We ran DFT-LDA on SbVSe4 (#187) (+0.5% uniaxial strain along [11-20]) and found that its total magnetic moment per atom is 0.14 μ_B/atom.

When Hf2MoTiO8 (#115) is calculated with r2SCAN meta-GGA, the total magnetic moment per atom is 0.16 μ_B/atom.

When K2CoP2 (#63) is calculated with DFT (PBE), the total magnetic moment per atom is 0.16 μ_B/atom.

When KFeHf2O6 (Amm2) is calculated with DFT (PBE), the total magnetic moment per atom is 0.50 μ_B/atom.